Simulation summary

1. SrPbNb2O6 [P4/mmm]: SCAN average volume per atom 13.5 Å^3/atom
2. WMo3S8 [Pmm2]: PBE+D3(BJ) longest Mo–neighbour distance in the first coordination sphere 2.406 angstrom
3. Fe5Co3Pt2 [P4/mmm]: PW91 density of states within about 0.2 eV of the Fermi energy 0.690 states/eV per atom, spin polarisation in the vicinity of the Fermi level -56.35 %, maximum site-projected spin moment 3.057 Bohr magnetons
4. MoCrO4 [Cmm2], +1% uniaxial strain along [100]: DFT-PBE longest O–neighbour distance in the first coordination sphere 2.007 angstrom, strain averaged over the two transverse directions -0.227 %
5. Ge7Si [Cmm2]: DFT-r2SCAN lattice parameter a 7.941 angstrom, b-axis lattice constant 13.12 angstrom, c-axis lattice parameter 6.876 angstrom, ρ 4.973 g/cm³, average nearest-neighbor distance 2.417 angstrom, minimum distance from Ge to its nearest neighbors 2.396 angstrom
6. Mg2TiGeO6 [R3]: DFT (LDA) calculated bandgap energy 3.18 eV
7. BaSrTa2O6 [Amm2], at p = 16 GPa: DFT-PBE lattice parameter a 7.648 angstrom, b-axis lattice constant 3.089 angstrom, c-axis lattice parameter 10.56 angstrom, ρ 9.091 g/cm³, average nearest-neighbor distance 2.134 angstrom, minimum distance from O to its nearest neighbors 1.983 angstrom
8. Si3C2Sn [I-4m2]: DFT-PBEsol density of states within about 0.2 eV of the Fermi energy 0.259 states/eV per atom
9. TaNbO5 [Pm]: DFT-PBEsol (remark: doubtful) hole effective mass mh* harmonically averaged over directions 2.163 m0
10. Bi2InSbS6 [R3m]: DFT (LDA) hole effective mass mh* harmonically averaged over directions 0.428 m0
11. YCd4SbO4 [P4/mmm]: DFT-HSE06 calculated bandgap energy 0.56 eV
12. Sc2Bi2As3Br3 [C2/m]: WC density of states within about 0.2 eV of the Fermi energy 0.157 states/eV per atom
13. AlB2As3 [P-6m2]: DFT (LDA) density of states within about 0.4 eV of the Fermi energy 0.257 states/eV per atom
14. InAl3P2As2 [Pmm2], -1.6% uniaxial strain along [100]: PBEsol+D3 hole effective mass mh* harmonically averaged over directions 0.247 m0
15. AuGaCl4 [C2/m], at p = 1 GPa: PBE+D3(BJ) (remark: doubtful) hole effective mass mh* harmonically averaged over directions 2.897 m0
16. Ti2CuAl [P4/mmm], (001)-plane biaxial strain: -0.5%: PET-OMAD-S (machine-learned potential) total energy per atom referenced to zero strain 0.223 meV atom⁻¹, mean in-plane stress σ∥ (positive = tensile) -0.503 GPa
17. HfVS4, sheet: HSEsol calculated bandgap energy 0.00 eV
18. NbWSe4 [P-6m2], using the NbWS4 cell parameters: rev-vdW-DF2 density of states within about 0.2 eV of the Fermi energy 0.477 states/eV per atom
19. Sn2GeSi [Pmm2]: PET-OMat-S (machine-learned potential) average volume per atom 28.8 Å^3/atom
20. Sn3SiO8 [C2/m], (001)-plane biaxial strain: -0.5%: DFT-r2SCAN longest Sn–neighbour distance in the first coordination sphere 2.094 angstrom, out-of-plane strain normal to (001) 0.572 %
21. Ir3PtNiSi5 [P4mm]: PET-OMat-S (machine-learned potential) ΔEf -0.28 eV atom⁻¹
22. FeCoPtNi [Pmm2], -0.8% uniaxial strain along [010]: vdW-DF-C09 density of states within about 0.2 eV of the Fermi energy 1.036 states/eV per atom, mean Fermi speed 2.758 10⁵ m/s, spin polarisation in the vicinity of the Fermi level -59.44 %, maximum site-projected spin moment 2.717 Bohr magnetons
23. Ca5Cl2Br8 [P4/n]: DFT-PBEsol bulk modulus B0 33 GPa
24. Mn3AgZn4 [Cmmm], using the Mn3CuZn4 cell parameters: DFT (LDA) magnetic moment 0.93 Bohr magnetons per atom